Crystal & Symmetry & Method & Electronic band gap at the r2SCAN+SOC level [eV] \\
\hline
C$_{13}$H$_{11}$N & Pc, monoclinic & r2SCAN+SOC & 2.46 \\